First-principles data

Formula; System; Functional; Remark; N-Si distance of the bond formed in the reaction, in the product geometry [angstrom]
Si(100)-(2×1), with one H on each dimer atom; reaction Si-H* + aniline → Si-NHPh* + H2, 1.18 nm² cell; r²SCAN+rVV10; -; 1.75
a-Si3N4 with an areal density of 4.3 per nm² for NH2 and 4.3 per nm² for NH; "reaction Ta(NtBu)(NMe2)3 → TaC10H27N4* (in which the surface's N-Si bond parts; Ta(NtBu)(NMe2)3 = (tert-butylimido)tris(dimethylamido)tantalum), in-plane cell area 1.16 nm²"; r²SCAN+rVV10; "its edge-sharing tetrahedra may be unusually reactive; one patch of a glass that a learned potential made; other bonds change too; the slab has a lower form"; 1.83